Crystal  Space group  Theory  Result
Li₈SbS₆  #148  r2SCAN  shortest Li–S bond length 2.39 Å; shortest Sb–S bond length 2.65 Å
FePaOsO₆  #15  r2SCAN+U  effective density of states in the valence band at 300 K 4.6e+20 cm⁻³; VB1–VB2 splitting in the spin channel of the VBM 0.00 eV; absolute VBM↑–VBM↓ separation 1.19 eV